Calculated properties

Formula, Case, Method, Remark, Result
bare (-111)-oriented monoclinic ZrO2 surface, "ordered monolayer of the carboxylic acid C19H38O2 (R-COOH → RCOO* + H*, R = octadecyl, H* on a surface anion), 2.25 molecules per nm², 1 per cell", BEEF-vdW on rev-vdW-DF2 geometries, not checked against measurements, "ΔE_rxn per molecule (vs uncoated surface + gas, negative if favourable) -3.00 eV"
clean Cu(100) single-crystal surface, "ordered monolayer of the carboxylic acid C12H24O2 (R-COOH → RCOO* + ½ H2, R = undecyl), 5.26 molecules per nm², 2 per cell", optB88-vdW on rev-vdW-DF2 geometries, not checked against measurements, "ΔE_rxn per molecule (vs uncoated surface + gas, negative if favourable) -2.29 eV"
hydroxyl-covered (0001) plane of α-phase Al2O3 with 15.3 × 10¹⁴ bridging OH groups per cm², "ordered monolayer of the aminosilane C10H17NSi (O-H* + R-SiMe2(NMe2) → O-SiMe2R* + HNMe2, R = phenyl), 3.41 molecules per nm², 2 per cell", r²SCAN+rVV10 on rev-vdW-DF2 geometries, not checked against measurements; includes a rearrangement of the surface, "ΔE_rxn per molecule (vs uncoated surface + gas, negative if favourable) 0.72 eV"
bare Cu2O(111), "ordered monolayer of the thiol C12H23F3S (R-SH → RS* + H*, R = 12,12,12-trifluorododecyl, H* on a surface anion), 3.23 molecules per nm², 1 per cell", r²SCAN+rVV10 on rev-vdW-DF2 geometries, not checked against measurements; a non-stoichiometric surface may be more stable; includes a rearrangement of the surface, "ΔE_rxn per molecule (vs uncoated surface + gas, negative if favourable) -2.83 eV"
clean Co(0001) single-crystal surface, "ordered monolayer of the phosphonic acid C4H11O3P (R-PO(OH)2 → RPO3* + H2, R = butyl), 3.81 molecules per nm², 1 per cell", rev-vdW-DF2, not checked against measurements, "ΔE_rxn per molecule (vs uncoated surface + gas, negative if favourable) -1.19 eV; reaction energy per unit area relative to the uncoated surface and gas-phase molecules (negative = favorable) -4.5 eV/nm²; substrate work function before coating 5.22 eV"
clean Ru(0001) single-crystal surface, "ordered monolayer of the alcohol C12H26O (R-OH → RO* + ½ H2, R = dodecyl), 3.97 molecules per nm², 1 per cell", r²SCAN+rVV10 on rev-vdW-DF2 geometries, not checked against measurements, "ΔE_rxn per molecule (vs uncoated surface + gas, negative if favourable) -1.83 eV; substrate work function before coating 5.17 eV"
bare Mo(110), "ordered monolayer of the phosphonic acid C11H25O4P (R-PO(OH)2 → RPO3H* + ½ H2, R = 11-hydroxyundecyl), 4.09 molecules per nm², 2 per cell", r²SCAN+rVV10 on rev-vdW-DF2 geometries, not checked against measurements, "ΔE_rxn per molecule (vs uncoated surface + gas, negative if favourable) -3.89 eV; substrate work function before coating 4.77 eV"
α-SiO2(0001) (quartz) bearing 9.7 geminal Si-OH groups per nm², "ordered monolayer of the silanetriol C12H25F3O3Si (O-H* + R-Si(OH)3 → O-Si(OH)2R* + H2O, R = 12,12,12-trifluorododecyl), 4.87 molecules per nm², 1 per cell", r²SCAN+rVV10 on rev-vdW-DF2 geometries, not checked against measurements; the silanes aren't cross-linked; includes a rearrangement of the surface, "ΔE_rxn per molecule (vs uncoated surface + gas, negative if favourable) -1.50 eV"
clean (101) facet of anatase-phase TiO2, "ordered monolayer of the carboxylic acid C7H6O2 (R-COOH → RCOO* + H*, R = phenyl, H* on a surface anion), 3.45 molecules per nm², 2 per cell", optB88-vdW on rev-vdW-DF2 geometries, not checked against measurements, "ΔE_rxn per molecule (vs uncoated surface + gas, negative if favourable) -1.81 eV"
clean Rh(111) single-crystal surface, "ordered monolayer of the thiol C4H10S (R-SH → RS* + ½ H2, R = butyl), 4.6 molecules per nm², 2 per cell", rev-vdW-DF2, not checked against measurements, "ΔE_rxn per molecule (vs uncoated surface + gas, negative if favourable) -2.20 eV; reaction energy per unit area relative to the uncoated surface and gas-phase molecules (negative = favorable) -10.1 eV/nm²; substrate work function before coating 5.46 eV"
bare Au(111), "ordered monolayer of the thiol C4H10S (R-SH → RS* + ½ H2, R = butyl), 5.49 molecules per nm², 2 per cell", rev-vdW-DF2, not checked against measurements; without the metal adatoms that real thiolates bind; without the herringbone reconstruction, "ΔE_rxn per molecule (vs uncoated surface + gas, negative if favourable) -0.68 eV; reaction energy per unit area relative to the uncoated surface and gas-phase molecules (negative = favorable) -3.7 eV/nm²"
bare (001)-oriented monoclinic WO3 surface, "ordered monolayer of the carboxylic acid C5H10O2 (R-COOH → RCOO* + H*, R = butyl, H* on a surface anion), 3.69 molecules per nm², 2 per cell", rev-vdW-DF2, "not checked against measurements; protons moved, so the layer isn't quite the equation's product", "ΔE_rxn per molecule (vs uncoated surface + gas, negative if favourable) -1.50 eV; reaction energy per unit area relative to the uncoated surface and gas-phase molecules (negative = favorable) -5.5 eV/nm²"
bare W(110), "ordered monolayer of the thiol C11H24OS (R-SH → RS* + ½ H2, R = 11-hydroxyundecyl), 4.04 molecules per nm², 2 per cell", r²SCAN+rVV10 on rev-vdW-DF2 geometries, not checked against measurements, "ΔE_rxn per molecule (vs uncoated surface + gas, negative if favourable) -3.54 eV; substrate work function before coating 5.02 eV"
β-Si3N4(0001) with 6.0 OH and 6.0 NH per nm², "ordered monolayer of the silanetriol C12H12O3Si (O-H* + R-Si(OH)3 → O-Si(OH)2R* + H2O, R = biphenyl-4-yl), 2 molecules per nm², 1 per cell", r²SCAN+rVV10 on rev-vdW-DF2 geometries, not checked against measurements; the silanes aren't cross-linked, "ΔE_rxn per molecule (vs uncoated surface + gas, negative if favourable) -1.31 eV"
"4H-SiC(0001), with one OH on each top Si atom", "ordered monolayer of the silanetriol C12H28O3Si (O-H* + R-Si(OH)3 → O-Si(OH)2R* + H2O, R = dodecyl), 3.49 molecules per nm², 2 per cell", rev-vdW-DF2, not checked against measurements; on the hexagonally stacked one of this polytype's two terraces; the silanes aren't cross-linked, "ΔE_rxn per molecule (vs uncoated surface + gas, negative if favourable) -1.31 eV; reaction energy per unit area relative to the uncoated surface and gas-phase molecules (negative = favorable) -4.6 eV/nm²"
bare (001)-oriented monoclinic HfO2 surface, "ordered monolayer of the phosphonic acid C2H7O3P (R-PO(OH)2 → RPO3H* + H*, R = ethyl, H* on a surface anion), 2.53 molecules per nm², 2 per cell", r²SCAN+rVV10 on rev-vdW-DF2 geometries, "not checked against measurements; protons moved, so the layer isn't quite the equation's product; includes a rearrangement of the surface", "ΔE_rxn per molecule (vs uncoated surface + gas, negative if favourable) -4.45 eV"